Computed values

Zr4ZnAlN2 in P-6m2
functional: r²SCAN
4d orbital population per Zr atom (occupied states): 2.8
zirconium 4d band centre (filled states only, Fermi level at zero): -2.55 eV
3d orbital population per Zn atom (occupied states): 9.9
zinc 3d band centre (filled states only, Fermi level at zero): -6.93 eV
3p orbital population per Al atom (occupied states): 2.2
aluminum 3p band centre (filled states only, Fermi level at zero): -2.32 eV

Sc-Hf-Ti compound ScHf3Ti2 in P-62m
functional: r²SCAN
mean Bader effective charge QB of Sc: 1.21 e
mean Bader effective charge QB of Hf: -0.48 e
mean Bader effective charge QB of Ti: 0.11 e